Computed values

[DFT-r2SCAN] Ba2MgAg3Sn4 in P-4m2, Mg_Ag⁰ defect (5-fold site), cell size N_atoms = 30: mean outward shift of the defect site's first shell of neighbours = 0.089 Å, largest shift of a host atom = 0.123 Å
[DFT-r2SCAN] Pt2AgSe4 in P2/m, Vac_Ag⁰ defect, cell size N_atoms = 28: mean outward shift of the defect site's first shell of neighbours = -0.029 Å, largest shift of a host atom = 0.164 Å
[DFT-r2SCAN] AgCu8Sn3 in C2, neutral Cu vacancy (site 3 of 5), 48-atom cell: mean outward shift of the defect site's first shell of neighbours = -0.010 Å, largest shift of a host atom = 0.186 Å
[DFT-r2SCAN] MgScAu2Si2 in P-6m2, neutral Si vacancy, 24-atom cell: mean outward shift of the defect site's first shell of neighbours = 0.004 Å, largest shift of a host atom = 0.225 Å
[DFT-r2SCAN] Fe4Co3Ni3 in Pm, Vac_Ni⁰ defect (next to 4 Co, 6 Fe and 2 Ni), cell size N_atoms = 40 (remark: doubtful: the cells may differ in a second way, such as a distortion that only some of them made, so their differences needn't come from the stated change): mean outward shift of the defect site's first shell of neighbours = -0.041 Å, largest shift of a host atom = 0.449 Å
[DFT-r2SCAN] InGa2P3 in Pmn2_1, Ga_P⁰ defect (next to 4 Ga), cell size N_atoms = 24: mean outward shift of the defect site's first shell of neighbours = 0.068 Å, largest shift of a host atom = 0.081 Å
[DFT-r2SCAN] BaSrSi in F-43m, Vac_Sr⁰ defect, cell size N_atoms = 24: mean outward shift of the defect site's first shell of neighbours = 0.171 Å, largest shift of a host atom = 0.205 Å
[r2SCAN+D3(BJ)] NbW2MoS8 in Pmm2, Vac_W⁰ defect (site 1 of 2), cell size N_atoms = 24: mean outward shift of the defect site's first shell of neighbours = 0.041 Å, largest shift of a host atom = 0.116 Å